At the PBEsol (partly with r2SCAN force constants) + T-matrix and Boltzmann transport level, Cl on C's site in 3C-SiC in F-43m (charge +3, no free-carrier scattering, 1e20 defects/cm³) (remark: the same calculation in r2SCAN missed its lab check on dopants that give free carriers; the defect's scattering is probably a little low; from a small supercell, whose images affect the defect strongly) shows an average rate of phonon scattering by defects at 2 THz from bond-stiffness changes alone of 0.14 ns⁻¹, an average rate of phonon scattering by defects at 3 THz from bond-stiffness changes alone of 0.80 ns⁻¹, an average rate of phonon scattering by defects at 4 THz from bond-stiffness changes alone of 3.3 ns⁻¹, an average rate of phonon scattering by defects at 6 THz from bond-stiffness changes alone of 50 ns⁻¹, an average rate of phonon scattering by defects at 8 THz from bond-stiffness changes alone of 140 ns⁻¹ and an average rate of phonon scattering by defects at 12 THz from bond-stiffness changes alone of 81 ns⁻¹.
According to PBEsol, In in I4/mmm (body-centred tetragonal structure, in tension along [110], other stresses relaxed) (remark: in r2SCAN the structure is unstable, or nearly so, even before it's strained; so low a stress is rough, and there may be a later peak) has a true stress at 0.5% elongation of 0.05 GPa, a true stress at 1% elongation of 0.09 GPa, a true stress at 1.37% elongation of 0.10 GPa, a true stress at 1.74% elongation of 0.11 GPa, a true stress at 1.93% elongation of 0.11 GPa and a true stress at 2.1% elongation of 0.11 GPa.
At the HSE06 ΔSCF on r2SCAN+rVV10 geometries level, a surface Ga atom (bonded to F and 3 N; 1.7 Å below the surface's top heavy atom; one of 3 alike) of GaN(0001) with 0.75 F per top-layer Ga atom (remark: its lab check passed, but had no case like this; the slab has an unscreened polarization field; the slab's own field lowers the top's lines by roughly 0.2 eV against the substrate's) shows a Ga 2p3/2 core-level shift with respect to the substrate line of -0.06 eV.
At the harmonic transition-state theory on r2SCAN+rVV10//rev-vdW-DF2 level, the fragmentation of the cyclic adsorbate CH(SiCl3)CHCHCHCH into Cp and SiCl3 adspecies on the silicon-terminated (112) facet of tetragonal MoSi2 (remark: the same calculation in rev-vdW-DF2 missed its lab check on barriers; the surface itself rearranges; the saddle is mainly another motion than the bond's breaking) shows a common logarithm of the rate constant of the back reaction in s⁻¹ per site, at 300 °C and unit coverages of -3.5.
At the r2SCAN on r2SCAN+rVV10 geometries level, an F atom (bonded to Si of the surface; the higher in binding energy of 2 such) of reacted F2 (split into 2 × F (on Si)) on non-crystalline Si3N4 functionalized with NH2 at 4.3 groups/nm² and NH at 4.3 groups/nm² (coverage 0.86 per nm²) (remark: one small patch, and a learned potential made the glass; the surface is metastable, as it has a lower form; other products may be lower) shows a Bader charge on F in the ground state of -0.86 e, a Bader charge on F in the core-hole state, including the charge of the hole of -0.04 e and an adsorbate Bader electron gain in the core-hole state (overstates charge transfer) of 0.17.
At the DD-RSH-CAM level, P in an interstitial position (P_i) in tetragonal HfO2 in No. 137 (remark: this charge state isn't settled) shows a nearest-neighbour distance d_NN of P (neighbour: O), charge +5 of 1.64 Å, a nearest-neighbour distance d_NN of P (neighbour: O), charge -1 of 1.67 Å and a nearest-neighbour distance d_NN of P (neighbour: O), charge -2 of 1.68 Å.
At the r2SCAN level, an O atom (bonded to 1 Ga and 2 Zn; 3.00 Å from the defect) at interstitial H (charge +1; as a hydroxyl; nearest metals Ga at 2.4 Å, Zn at 2.4 Å, Ga at 2.6 Å, In at 2.9 Å and Ga at 3.1 Å) in amorphous mixed oxide of indium, gallium and zinc in the atomic proportions 1:3:6 (remark: not checked against measurements; a learned potential made the glass; without the cell's charged background, about 0.2 eV higher per unit of positive charge; with the core hole its sign may differ) shows an O 1s binding energy shift in the initial-state approximation, relative to the O mean in the pristine film of -0.08 eV and an initial-state O 1s core-level binding energy shift relative to the same atom in the defect-free structure of 0.14 eV.
At the r2SCAN level, an O atom (bonded to 3 In and 1 Zn; 3.40 Å from the defect) at an O vacancy holding two H (charge +2; as one H on metal and a hydroxyl; the missing O was bonded to 2 In and 1 Zn; nearest metals Zn at 1.9 Å, In at 2.0 Å, In at 2.3 Å, In at 3.2 Å and In at 3.4 Å) in amorphous In-Zn-O with In:Zn = 1:1 (remark: not checked against measurements; a learned potential made the glass; without the cell's charged background, about 0.2 eV higher per unit of positive charge; with the core hole its sign may differ) shows an O 1s binding energy shift in the initial-state approximation, relative to the O mean in the pristine film of 0.23 eV and an initial-state O 1s core-level binding energy shift relative to the same atom in the defect-free structure of 0.27 eV.